Simulation summary

When TiAlLa3Te7 (P63) is calculated with r2SCAN with independent particles and HSE06's gap, the high-frequency dielectric constant ε∞ in the independent-particle approximation is 8.96, the theoretical maximum solar cell efficiency for a film 30 nm thick is 10.0 % and the abs. coeff. (589 nm) is 1.35 per μm.